Compound & Space group & System & Functional & log₁₀ of the potassium self-diffusion coefficient (or its upper limit) from molecular dynamics with a universal machine-learning potential at 600 K with 2% of K sites vacant [cm²/s] & K diffusion activation energy E_a (2% of K sites vacant, MD with a universal MLIP) [eV] \\
\hline
Hf3 K2 Se6 & C2/m & element: K, temperature: 600, vacancies: 2 & PET-MAD, by classical dynamics & -6.22 & 0.49 \\